DFT results

## Ir2RhNi [C2/m]
r2SCAN meta-GGA results
site-projected magnetic moment of Ni: 0.81 μB
site-projected magnetic moment of Rh: 0.23 μB
site-projected magnetic moment of Ir: 0.13 μB

## Np2InCl8 [C2/m]
r2SCAN+rVV10 results
site-projected magnetic moment of Np: 3.35 μB

## MgAuF6 [R-3]
r2SCAN meta-GGA results
site-projected magnetic moment of Au: 0.42 μB

## VS2 [C2/m]
r2SCAN+rVV10 results
site-projected magnetic moment of V: 1.03 μB

## Sc4AuZnC2 [P-6m2]
r2SCAN meta-GGA results
site-projected magnetic moment of Au: -0.04 μB
site-projected magnetic moment of Zn: 0.17 μB

## PtMnLi2O6 [C2]
r2SCAN meta-GGA results
site-projected magnetic moment of Mn: 2.34 μB
site-projected magnetic moment of Pt: -0.47 μB

## NbRb3F6 [P-1]
r2SCAN meta-GGA results
site-projected magnetic moment of Nb: 0.98 μB

## Li2PaUO6 [R-3]
r2SCAN meta-GGA results
site-projected magnetic moment of U: 0.90 μB

## InPt6W [P4/mmm]
r2SCAN meta-GGA results
site-projected magnetic moment of W: 0.45 μB

## La5Zn2Al [I4/mcm]
r2SCAN meta-GGA results
site-projected magnetic moment of Zn: 0.05 μB

## Ir2MnCr [P4/mmm]
r2SCAN meta-GGA results
site-projected magnetic moment of Cr: -2.73 μB
site-projected magnetic moment of Mn: 3.31 μB

## Pd9MnZr2 [P4/mmm]
r2SCAN meta-GGA results
site-projected magnetic moment of Mn: 4.26 μB

## IrFe6Si [P4/mmm]
r2SCAN meta-GGA results
site-projected magnetic moment of Ir: 0.92 μB
site-projected magnetic moment of Si: -0.12 μB

## MnSrCsS4 [P21/m]
r2SCAN+rVV10 results
site-projected magnetic moment of Mn: 1.85 μB

## Mn5Ti3B2 [P4/mbm]
r2SCAN meta-GGA results
site-projected magnetic moment of B: -0.18 μB

## PaMnRbS3 [Cmcm]
r2SCAN+rVV10 results
site-projected magnetic moment of Mn: 3.61 μB
site-projected magnetic moment of Pa: -0.86 μB

## Cs3Li2PuBr8 [P-3m1]
r2SCAN+U results
site-projected magnetic moment of Pu: 4.79 μB

## Mg2ScLa8 [C2/m]
r2SCAN meta-GGA results
site-projected magnetic moment of Sc: 0.41 μB

## NpPb2AgS5 [Cmc21]
r2SCAN+rVV10 results
site-projected magnetic moment of Ag: -0.06 μB
site-projected magnetic moment of Np: 2.43 μB

## CuBi3O6 [Cmc21]
r2SCAN meta-GGA results
site-projected magnetic moment of Cu: 0.13 μB

## AlCo2Ge [P4/mmm]
r2SCAN meta-GGA results
site-projected magnetic moment of Co: 0.79 μB
site-projected magnetic moment of Al: -0.04 μB

## Ni12FeSb3 [P4/mmm]
r2SCAN meta-GGA results
site-projected magnetic moment of Fe: 3.24 μB

## Pu2CeRb2S6 [C2/m]
r2SCAN+rVV10 results
site-projected magnetic moment of Ce: 0.71 μB

## PuLi2Rb3F9 [P-3m1]
r2SCAN meta-GGA results
site-projected magnetic moment of Pu: 3.49 μB

## ZnPt6Rh [P4/mmm]
r2SCAN meta-GGA results
site-projected magnetic moment of Rh: 1.08 μB

## V4GeAsN2 [P-6m2]
r2SCAN meta-GGA results
site-projected magnetic moment of Ge: -0.05 μB
site-projected magnetic moment of As: 0.10 μB

## Co5Mn2SiB2 [P4/mbm]
r2SCAN meta-GGA results
site-projected magnetic moment of Mn: 3.39 μB
site-projected magnetic moment of Si: -0.07 μB
site-projected magnetic moment of B: -0.12 μB

## NiBiLa2O6 [P21/c]
r2SCAN+U results
site-projected magnetic moment of Bi: -0.10 μB
site-projected magnetic moment of Ni: 1.62 μB

## EuGa2O7B2 [C2]
r2SCAN meta-GGA results
site-projected magnetic moment of Eu: 6.76 μB

## TiPuRbBr6 [C2/c]
r2SCAN+U results
site-projected magnetic moment of Pu: 4.85 μB
site-projected magnetic moment of Ti: 1.63 μB

## PtNi2 [Cmcm]
r2SCAN meta-GGA results
site-projected magnetic moment of Ni: 0.88 μB
site-projected magnetic moment of Pt: 0.38 μB

## VWCr14 [Cmmm]
r2SCAN meta-GGA results
site-projected magnetic moment of V: -1.67 μB
site-projected magnetic moment of W: -0.79 μB